Calculated properties

A neutral Ga monovacancy (V_{Ga}) in GaFeMn6N2 [Fm-3m] (40-site supercell) was studied in r2SCAN, where its mean outward shift of the defect site's first shell of neighbours equals 0.034 Å and its largest shift of a host atom equals 0.034 Å. Within r2SCAN, a neutral Zr-on-Pd antisite defect (Zr_{Pd}) in InPdZrLi [F-43m] (32-site supercell) is found to have a mean outward shift of the defect site's first shell of neighbours of 0.086 Å and a largest shift of a host atom of 0.119 Å. A neutral In vacancy (next to 4 In and 8 Ti) in Ti4AgIn3 [I4/mmm] (32-atom cell) was studied in r2SCAN, where its mean outward shift of the defect site's first shell of neighbours equals -0.044 Å and its largest shift of a host atom equals 0.124 Å. Within PBEsol, a neutral vanadium monovacancy (v_{V}) in MnCrVSi [F-43m] (32-site supercell) is found to have a mean outward shift of the defect site's first shell of neighbours of -0.056 Å and a largest shift of a host atom of 0.087 Å. A neutral C vacancy (site 2 of 2) in Si8C7Ge [F-43m] (64-atom cell) was studied in r2SCAN, where its mean outward shift of the defect site's first shell of neighbours equals 0.125 Å and its largest shift of a host atom equals 0.125 Å. Within r2SCAN, a neutral As-on-In antisite (site 1 of 3) in In5Al2As7 [I-4m2] (28-atom cell) is found to have a mean outward shift of the defect site's first shell of neighbours of -0.012 Å and a largest shift of a host atom of 0.014 Å. A neutral Se monovacancy (V_{Se}) (site 5 of 6) in Ga7InTe2Se6 [P1] (32-site supercell) was studied in rVV10, where its mean outward shift of the defect site's first shell of neighbours equals 0.207 Å and its largest shift of a host atom equals 0.631 Å. A neutral Co monovacancy (V_{Co}) (next to 3 Al and 9 Co) in AlCo5 [P-62m] (36-site supercell) was studied in r2SCAN, where its mean outward shift of the defect site's first shell of neighbours equals -0.021 Å and its largest shift of a host atom equals 0.298 Å. A neutral In monovacancy (V_{In}) (site 5 of 5) in GaIn5P5As [Pmm2] (24-site supercell) was studied in r2SCAN, where its mean outward shift of the defect site's first shell of neighbours equals -0.502 Å and its largest shift of a host atom equals 1.271 Å. Within r2SCAN, a neutral Ge vacancy (next to 4 Sn) in Sn2SiGe3 [I-4m2] (30-atom cell) is found to have a mean outward shift of the defect site's first shell of neighbours of -0.399 Å and a largest shift of a host atom of 0.476 Å. Within r2SCAN, a neutral Ir-on-Fe antisite in Sc2Fe3Ir [R-3m] (24-atom cell) is found to have a mean outward shift of the defect site's first shell of neighbours of 0.044 Å and a largest shift of a host atom of 0.075 Å. A neutral Ga-on-B antisite defect (Ga_{B}) in GaIn2BAs4 [Pmm2] (32-site supercell) was studied in r2SCAN, where its mean outward shift of the defect site's first shell of neighbours equals 0.291 Å and its largest shift of a host atom equals 0.299 Å. Within r2SCAN, a neutral As vacancy (next to 2 Al and 2 Ga) in Ga5AlN4As2 [Cm] (36-atom cell) is found to have a mean outward shift of the defect site's first shell of neighbours of -0.316 Å and a largest shift of a host atom of 0.648 Å. A neutral Mg-on-U antisite in Ba2MgUO6 [Fm-3m] (40-atom cell) was studied in PBEsol, where its mean outward shift of the defect site's first shell of neighbours equals 0.011 Å and its largest shift of a host atom equals 0.153 Å. A neutral Rh monovacancy (V_{Rh}) in Rh2Pu [Fd-3m] (24-site supercell) was studied in PBEsol, where its mean outward shift of the defect site's first shell of neighbours equals -0.066 Å and its largest shift of a host atom equals 0.071 Å. Within r2SCAN, a neutral Mg-on-Sb antisite defect (Mg_{Sb}) (site 3 of 3) in Ni3La2MgSb4 [P-4m2] (30-site supercell) is found to have a mean outward shift of the defect site's first shell of neighbours of -0.080 Å and a largest shift of a host atom of 0.204 Å. Within r2SCAN, a neutral Al-on-Mg antisite (8-fold site) in Mg4Sc5Al [P4/mmm] (40-atom cell) is found to have a mean outward shift of the defect site's first shell of neighbours of -0.094 Å and a largest shift of a host atom of 0.096 Å. Within PBEsol, a neutral Hf-on-Pd antisite defect (Hf_{Pd}) (site 2 of 5) in Pd14MnHf [P4/mmm] (32-site supercell) is found to have a mean outward shift of the defect site's first shell of neighbours of -0.003 Å and a largest shift of a host atom of 0.008 Å. A neutral W monovacancy (V_{W}) (site 3 of 3) in MoW3S2Te6 [Pmm2] (24-site supercell) was studied in r2SCAN+rVV10, where its mean outward shift of the defect site's first shell of neighbours equals -0.074 Å and its largest shift of a host atom equals 0.437 Å. A neutral Ga-on-Si antisite defect (Ga_{Si}) (5-fold site) in GaIr4La2Si3 [P-4m2] (30-site supercell) was studied in r2SCAN, where its mean outward shift of the defect site's first shell of neighbours equals 0.075 Å and its largest shift of a host atom equals 0.200 Å. Within r2SCAN, a neutral P vacancy (4-fold site) in La2Ni4AlP3 [P-4m2] (30-atom cell) is found to have a mean outward shift of the defect site's first shell of neighbours of 0.217 Å and a largest shift of a host atom of 0.222 Å. A neutral Zn monovacancy (V_{Zn}) in WZnF6 [R-3] (32-site supercell) was studied in r2SCAN, where its mean outward shift of the defect site's first shell of neighbours equals 0.121 Å and its largest shift of a host atom equals 0.155 Å. Within r2SCAN, a neutral In-on-Co antisite defect (In_{Co}) in CoInF6 [R-3] (32-site supercell) is found to have a mean outward shift of the defect site's first shell of neighbours of 0.142 Å and a largest shift of a host atom of 0.191 Å. A neutral Nb-on-Mo antisite defect (Nb_{Mo}) in ordered NbW0.5Mo0.5 [F-43m] (32-site supercell) was studied in r2SCAN, where its mean outward shift of the defect site's first shell of neighbours equals 0.026 Å and its largest shift of a host atom equals 0.026 Å.